Simulation summary

- otherwise H-covered Si(110), band of the umbrella of SiH3 bonded to Ge (one mode per cell) at the reacting site before the step SiH3* → SiH* + H2(g) (at two bonded surface atoms (Ge-SiH3 and Ge-H)), 1.3 nm² cell: rev-vdW-DF2 wave number (harmonic) 834 cm⁻¹
- hydroxylated (-111) face of monoclinic-phase HfO₂ with singly coordinated OH at 2.3 nm⁻² and bridging OH at 2.3 nm⁻², band of the O-H stretch of hydrogen-bonded OH bonded to two Hf (2 modes per cell) at the reacting site before the step OH* + EtSH → SEt* + H2O, in-plane cell area of 1.3 nm²: PBEsol (remark: such values missed their lab check in r2SCAN+rVV10) harmonic band position averaged over modes with intensities as weights 2684 cm⁻¹
- InGaZnO4 (P2/m), N on O's site next to Si on Ga's site, Ga and Zn ordered in rows, charge +1, C1 symmetry, local vibrational mode: the 2nd highest of 4, shared by the defect's N and Si: HSE06 at r2SCAN's lattice (remark: its lab check passed, but had no case like this) wave number within the harmonic approximation 846 cm⁻¹
- MgO (Fm-3m), C on O's site, charge -2, Oh symmetry, local vibrational mode: the only one, 3-fold degenerate: HSE06 at r2SCAN's lattice (remark: its lab check passed, but had no case like this) wave number within the harmonic approximation 786 cm⁻¹
- α-cristobalite SiO₂(101) surface with 4.9 single silanol groups per nm², band of the twist of CH2 bonded to C and Si (mixed with the rock of CH3 bonded to C; the lower in wavenumber of 2 such; one mode per cell) at the reacting site after the step O-H* + Si(nPr)(OMe)3 → O-Si(nPr)(OMe)2* + MeOH, in-plane cell area of 1.6 nm²: PBEsol (remark: such values missed their lab check in r2SCAN+rVV10; the product may have lower forms) wave number (harmonic) 978 cm⁻¹
- gaseous IrClBr, name: bromochloroiridium: ωB97X-D3(BJ) ω_harm (mode 1 of 4, numbered by increasing wavenumber) 60 cm⁻¹, ω_harm (mode 2 of 4, numbered by increasing wavenumber) 61 cm⁻¹, ω_harm (mode 3 of 4, numbered by increasing wavenumber) 286 cm⁻¹, ω_harm (mode 4 of 4, numbered by increasing wavenumber) 415 cm⁻¹
- α-Al₂O₃(0001) (hydroxylated, bridging OH: 15.3 nm⁻²), band of the O-H stretch of hydrogen-bonded OH bonded to two Al (2 modes per cell) at the reacting site before the step O-H* + MoOCl4 → O-MoOCl3* + HCl, in-plane cell area of 1.4 nm²: PBEsol (remark: such values missed their lab check in r2SCAN+rVV10) harmonic band position averaged over modes with intensities as weights 3402 cm⁻¹
- hydroxylated cubic bixbyite In₂O₃(111) at a bridging OH coverage of 3.4 per nm², band of the O-H stretch of OH bonded to three In (3 modes per cell), in-plane cell area of 1.8 nm²: r2SCAN+rVV10 (remark: such values missed their lab check in r2SCAN+rVV10) harmonic band position averaged over modes with intensities as weights 3783 cm⁻¹, Morse-corrected vibrational frequency 3597 cm⁻¹, harmonic wavenumber ν̃ of the deuterated analogue (D instead of H) 2755 cm⁻¹
- hydroxylated (010) face of β-phase Ga₂O₃ with singly coordinated OH at 5.8 nm⁻² and bridging OH at 5.8 nm⁻², band of the bend of OH bonded to two Ga (the 2nd highest in wavenumber of 6 such; 4 modes per cell), in-plane cell area of 1.4 nm²: rev-vdW-DF2 (remark: such values missed their lab check in r2SCAN+rVV10) harmonic band position averaged over modes with intensities as weights 1175 cm⁻¹
- gaseous SbH2Cl⁻, doublet, anion of: chlorodihydridoantimony: ωB97X-D3(BJ) ω_harm (mode 1 of 6, numbered by increasing wavenumber) 143 cm⁻¹, ω_harm (mode 2 of 6, numbered by increasing wavenumber) 274 cm⁻¹, ω_harm (mode 3 of 6, numbered by increasing wavenumber) 348 cm⁻¹, ω_harm (mode 4 of 6, numbered by increasing wavenumber) 848 cm⁻¹, ω_harm (mode 5 of 6, numbered by increasing wavenumber) 1968 cm⁻¹, ω_harm (mode 6 of 6, numbered by increasing wavenumber) 1971 cm⁻¹
- wurtzite gallium mononitride, pair made of an As dopant on a N site and the H interstitial, charge -1, Cs symmetry, local vibrational mode: the highest of 3, mainly a stretch of Ga-H: PBEsol at r2SCAN's lattice wave number within the harmonic approximation 1792 cm⁻¹
- otherwise H-passivated (110) surface of Ge, band of the symmetric Si-Cl stretch of Cl bonded to Si (one mode per cell) at the reacting site after the step SiH2Cl2(g) → SiHCl2* + H* (at two bonded surface atoms (bare Ge and bare Ge)), in-plane cell area of 1.4 nm²: rev-vdW-DF2 (remark: the product may have lower forms) wave number (harmonic) 493 cm⁻¹
- beta-trisilicon tetranitride, pair made of an Al dopant on a Si site and a Si-on-N antisite, charge +4, Cs symmetry, local vibrational mode: the highest of 3, mostly of atoms other than the defect's Al, in a phonon gap: PBEsol at r2SCAN's lattice (remark: its lab check passed, but had no case like this) wave number within the harmonic approximation 789 cm⁻¹
- hafnium zirconate (Pc), pair made of an Al dopant on a Zr site and the H interstitial, polar orthorhombic phase, Hf and Zr in alternate (001) planes, charge 0, C1 symmetry, local vibrational mode: the highest of 2 found about its light atoms, mainly a stretch of O-H: RPBE at r2SCAN's lattice (remark: further local modes may be missing; rough, as the stretch pulls hard on its neighbours) wave number within the harmonic approximation 3350 cm⁻¹
- m-zirconium oxide, pair made of a C dopant on an O site and a Mg dopant on a Zr site, charge +2, at a 3-fold site of O, C1 symmetry, local vibrational mode: the highest of 3, mainly a stretch of O-C: r2SCAN (remark: its lab check passed, but had no case like this) wave number within the harmonic approximation 1293 cm⁻¹, vibrational frequency in the harmonic approximation with the defect's C labelled as ¹³C rather than ¹²C 1263 cm⁻¹, harmonic vibrational frequency with ¹⁸O substituted for ¹⁶O at an O site 1.30 Å from the defect C atom 1268 cm⁻¹
- 4H-carborundum, pair made of a vanadium dopant on a Si site and the H interstitial, 4H polytype, charge 0, Cs symmetry, local vibrational mode: the highest of 3, mainly a stretch of C-H: HSE06 at r2SCAN's lattice (remark: rough, as the stretch pulls hard on its neighbours) wave number within the harmonic approximation 2868 cm⁻¹